Computed values

Task: estimate the vdW-DF2 result for tetragonal AlMg3Sc4 (space group P4/mmm).
Answer: DOS near E_F (about ±0.2 eV) 1.038 states/eV per atom